First-principles data

Q: What does PBE give for a nanosheet of Sb2S3 (uniaxially strained by -1.6% along a shortest lattice vector)?
A: The ⟨dNN⟩ is 2.712 Å, the thickness between the outermost atoms is 6.555 Å, the shortest S–neighbor distance in the first coordination shell is 2.665 Å, the maximum first-shell bond length around sulfur is 2.904 Å and the transverse in-plane strain ε_trans is 0.418 %.

Task: estimate the PBEsol result for Ge3TiO8 [P2/m, #10] (using the Ge3SiO8 cell parameters).
Answer: ⟨dNN⟩ 1.860 Å and average Ti-site bond length (6 nearest neighbors) 1.906 Å

Q: What does PBEsol give for ordered Hf0.5Zr0.25Ti0.25O2 [I-4, #82] (+2.4% biaxial strain in (100), no Poisson relaxation)?
A: The ⟨dNN⟩ is 1.982 Å, the shortest Ti–neighbor distance in the first coordination shell is 1.857 Å and the maximum first-shell bond length around titanium is 1.859 Å.

Task: estimate the PBE result for Pb2AlLiO6 [Pmm2, #25] (using the LiAlSn2O6 cell parameters).
Answer: ⟨dNN⟩ 1.986 Å and average Pb-site bond length (5 nearest neighbors) 2.117 Å

Task: estimate the r2SCAN result for Li2O3 [Pn-3m] (on the lattice of Ag2O3).
Answer: ⟨dNN⟩ 2.175 Å and average Li-site bond length (6 nearest neighbors) 2.175 Å

Q: What does PBE give for CoIrSi2 [P2_1, #4] ([001] axis strained by +2.4%, remaining dimensions unchanged)?
A: The ⟨dNN⟩ is 2.392 Å, the shortest Si–neighbor distance in the first coordination shell is 2.363 Å and the maximum first-shell bond length around silicon is 3.015 Å.

Q: What does PBE give for Sc2LuAlO6 [R3] (on the lattice of Ga2LuAlO6)?
A: The ⟨dNN⟩ is 1.946 Å and the average Sc-site bond length (6 nearest neighbors) is 2.091 Å.

Task: estimate the PBE result for Au2CaSi2 [I4/mmm, #139] (using the LaAu2Si2 cell parameters).
Answer: ⟨dNN⟩ 2.648 Å and average Ca-site bond length (16 nearest neighbors) 3.350 Å

Task: estimate the PBEsol result for Cu5FeSe6 [P3m1] (+3% biaxial strain in the (0001) plane, other dimensions held).
Answer: ⟨dNN⟩ 2.388 Å, shortest Se–neighbor distance in the first coordination shell 2.355 Å and maximum first-shell bond length around selenium 2.451 Å

Q: What does r2SCAN give for SnPbSe2 [R-3m, #166] ([11-20] axis strained by +3.6%, remaining dimensions unchanged)?
A: The ⟨dNN⟩ is 3.034 Å, the shortest Sn–neighbor distance in the first coordination shell is 3.018 Å and the maximum first-shell bond length around tin is 3.076 Å.

Q: What does PBE give for Al2Ti [Cmmm, #65] ([010] axis strained by +2%, remaining dimensions unchanged)?
A: The ⟨dNN⟩ is 2.753 Å, the shortest Ti–neighbor distance in the first coordination shell is 2.755 Å and the maximum first-shell bond length around titanium is 3.058 Å.

Task: estimate the r2SCAN result for Mo2W3TaN6 [P3m1, #156] (+1.6% biaxial strain in (0001), no Poisson relaxation).
Answer: ⟨dNN⟩ 2.199 Å, shortest Mo–neighbor distance in the first coordination shell 2.233 Å and maximum first-shell bond length around molybdenum 2.266 Å

Q: What does PBEsol give for VZrSi4 [P2/c, #13] (using the ZrTiSi4 cell parameters)?
A: The ⟨dNN⟩ is 2.546 Å and the average V-site bond length (10 nearest neighbors) is 2.710 Å.

Task: estimate the LDA result for SnO2 [P4_2/mnm, #136] (using the TiO2 cell parameters).
Answer: ⟨dNN⟩ 1.933 Å and average Sn-site bond length (6 nearest neighbors) 1.943 Å

Task: estimate the PBEsol result for orthorhombic TiBaO3 ([001] axis strained by +1.5%, remaining dimensions unchanged).
Answer: ⟨dNN⟩ 2.069 Å, shortest O–neighbor distance in the first coordination shell 1.856 Å and maximum first-shell bond length around oxygen 1.990 Å

Task: estimate the LDA result for ordered Cd0.75Hg0.25Se0.5Te0.5 [Pmm2, #25] (-3% biaxial strain in (001), no Poisson relaxation).
Answer: ⟨dNN⟩ 2.629 Å, shortest Te–neighbor distance in the first coordination shell 2.709 Å and maximum first-shell bond length around tellurium 2.720 Å

Task: estimate the PBE+D3(BJ) result for ordered GaTe0.25Se0.75 [P3m1, #156] (-3% biaxial strain in (0001), no Poisson relaxation).
Answer: ⟨dNN⟩ 2.462 Å, shortest Se–neighbor distance in the first coordination shell 2.462 Å and maximum first-shell bond length around selenium 2.465 Å

Q: What does PBE+D3(BJ) give for TeCrO6 [Pm, #6] (using the WCrO6 cell parameters)?
A: The ⟨dNN⟩ is 1.736 Å and the average Te-site bond length (4 nearest neighbors) is 1.917 Å.

Q: What does PBE give for WTaC2 [P4/mmm, #123] (using the TaNbC2 cell parameters)?
A: The ⟨dNN⟩ is 2.238 Å and the average W-site bond length (6 nearest neighbors) is 2.240 Å.

Task: estimate the PBE result for Mg4As2O9 [P-3c1, #165] (-3.6% biaxial strain in (0001), no Poisson relaxation).
Answer: ⟨dNN⟩ 1.866 Å, shortest Mg–neighbor distance in the first coordination shell 1.970 Å and maximum first-shell bond length around magnesium 2.150 Å

Q: What does PBEsol give for a sheet of PbI2 (-1% biaxial strain in its plane)?
A: The ⟨dNN⟩ is 3.208 Å, the thickness between the outermost atoms is 3.775 Å, the shortest Pb–neighbor distance in the first coordination shell is 3.208 Å and the maximum first-shell bond length around lead is 3.208 Å.

Q: What does PBE give for a sheet of HfSeTe (+2.4% biaxial strain in its plane)?
A: The ⟨dNN⟩ is 2.769 Å, the thickness between the outermost atoms is 3.255 Å, the shortest Hf–neighbor distance in the first coordination shell is 2.695 Å and the maximum first-shell bond length around hafnium is 2.918 Å.

Task: estimate the PBE result for CrFeO3 [R3c] (+2% biaxial strain in the (0001) plane, other dimensions held).
Answer: ⟨dNN⟩ 1.976 Å, shortest Fe–neighbor distance in the first coordination shell 1.975 Å and maximum first-shell bond length around iron 2.183 Å

Task: estimate the PBE result for PbZr2SiO8 [I-4, #82] (using the Zr2GeSiO8 cell parameters).
Answer: ⟨dNN⟩ 1.871 Å and average Pb-site bond length (4 nearest neighbors) 2.039 Å